| crystal | space group | method | result | observed |
|---|---|---|---|---|
| InLa2Mg | Fm-3m, No. 225 | r2SCAN | ρ 5.57 g cm⁻³; energy relative to competing phases 10 meV per atom; cohesive energy 3.41 eV/atom; D(EF) 0.85 per eV per atom | - |
| Fe3Mo4Ti | R-3m, No. 166 | PBEsol | volume per atom 13.6 Å3/atom | - |
| Fe4Ni2Pt | P4/mmm, No. 123 | r2SCAN | volume per atom 13.2 Å3/atom | - |
| Ca4Ge5O24Sr4Ti3 | P1, No. 1 | r2SCAN | energy relative to competing phases 42 meV per atom | - |
| Pd6SnGeSb | P-6 | r2SCAN | G 40 GPa; Young's modulus 109 GPa | - |
| wurtzite beryllium oxide | - | r2SCAN+rVV10 | G 167 GPa; Young's modulus 403 GPa | shear modulus = 161.8 GPa (bromellite, ultrasonic), Young's modulus = 310 GPa (wurtzite, ceramic, 298 K) |
| CaNiO2 | Fd-3m, No. 227 | harmonic phonons (r2SCAN+U, with PBEsol+U's Born charges) | lowest q = 0 optical phonon wavenumber at the r2SCAN+U level (negative for an unstable mode) 158 cm^-1; ω_max(Γ) (r2SCAN+U, no LO-TO splitting) 529 cm^-1; lowest phonon frequency at cell-doubling wave vectors (r2SCAN+U, negative if imaginary) 120 cm^-1; largest imaginary phonon frequency (r2SCAN+U, reported as negative, 0 if none) 0 cm^-1; highest lattice vibrational frequency from r2SCAN with a Hubbard U correction 580 cm^-1; centroid of the r2SCAN+U phonon DOS 314 cm^-1 | - |
| (221) Fe4NbSi2 surface | P42/mnm, No. 136 | r2SCAN | E_surf 2.15 J/m² | - |